At the r2SCAN level, the (101̄0) surface of Pb₃CdS₂Se₂ in R3̄m, no. 166 (6.0 Å slab) shows an electron affinity χ of 4.3 eV.

At the sX-LDA level, the (100) surface of MgCd₂O₃ in Cmc2₁, no. 36 (5.3 Å slab) shows an electron affinity χ of 4.0 eV.

At the r2SCAN level, the (100) surface of GdCuOSe in P4/nmm, no. 129 (5.8 Å slab) shows an electron affinity χ of 2.7 eV.

According to PBEsol, the (112̄0) surface of SrHSBr in P6₃mc, no. 186 (9.3 Å slab) has an electron affinity χ of 2.5 eV.

According to HSE06, the (010) surface of KTl₂Br₃ in Immm, no. 71 (16.4 Å slab) has an electron affinity χ of 2.1 eV.

According to PBEsol, the (101) surface of Li₄SSe in P4/mmm, no. 123 (16.7 Å slab) has an electron affinity χ of 1.5 eV.

At the PBEsol level, the (010) surface of LiCdInSe3 in Cm (4.2 Å film) shows an electron affinity χ of 3.8 eV.

At the r2SCAN level, the (112̄0) surface of InAlSbAs in P3m1, no. 156 (13.0 Å slab) shows an electron affinity χ of 4.0 eV.

At the HISS+SOC level, the (100) surface of Cs₂AgCuBr₆ in I4/mmm, no. 139 (11.1 Å slab) shows an electron affinity χ of 5.9 eV.

According to r2SCAN, Br-site Te in a sheet of scandium(III) bromide (substitution level 1/24) has an electron affinity χ of 5.5 eV.

At the HISS level, the (001) surface of KScTi₂O₆ in C2/c, no. 15 (11.7 Å slab) shows an electron affinity χ of 1.7 eV.

At the r2SCAN level, the (112̄0) surface of Sr₂Ag₂PBi in P3m1, no. 156 (4.6 Å slab) shows an electron affinity χ of 2.5 eV.